Simulation summary

With r2SCAN+D4, we obtain for Bi2SCl4 (I4/mcm, tetragonal) a G of 11 GPa and a Young's modulus (Y) of 27 GPa.